Calculated properties

Crystal; Space group; Method; Remark; Mixing energy relative to V3Ga and Nb3Ga in the Pm-3n structure [meV atom⁻¹]
NbV5Ga2; P-4m2, no. 115; BLYP; doubtful: it includes the strain energy of another functional's geometry; 19.12